r2SCAN run on CsI, (001) film, about 12 Å thick finished: lattice parameter a = 5.514 Å, ⟨dNN⟩ = 3.868 Å, thickness between the outermost atoms = 7.762 Å
PBEsol run on Ge2BiSb3Te8 (space group P1), Pb substituting for Sb (next to 3 Sb and 3 Te), 1 in 6 finished: lattice parameter a = 4.227 Å, lattice constant b = 7.351 Å, lattice constant c = 13.57 Å, average bond length at the dopant site (6 nearest neighbors) = 3.171 Å, atomic volume change ΔΩ/Ω0 = 1.026 %